Computed values

1. hydroxylated monoclinic ZrO2(-111), with 4.5 bridging OH per nm², surface Zr atom (bonded to 6 O, and to O of the adsorbate; 1.6 Å below the adsorbate-free surface's top heavy atom) beside intact adsorbed CF3COOH, coverage 0.75 per nm²: HSE06 ΔSCF on r2SCAN+rVV10 geometries (remark: its lab check passed, but had no case like this; its calibration, in a metal, may not carry over; at best metastable, as a reacted form is lower; a bond of the surface opens; less sure for a transition metal in a compound) Zr 3d5/2 binding energy (referenced to the vacuum level of the adsorbate-free surface, calibrated to one measured line) 186.37 eV